We ran MACE-MPA-0 (machine-learned potential) on AsCsO₂ in P6₃/mmc, No. 194 and found that its formation energy per atom is -0.97 eV/atom.

We ran PBEsol on AgInO₆V₂ in P4/mmm, No. 123 (at p = 8 GPa) and found that its electronic density of states near the Fermi level (within about 0.2 eV) is 0.391 states/eV per atom and its spin polarization near the Fermi level is -4.75 %.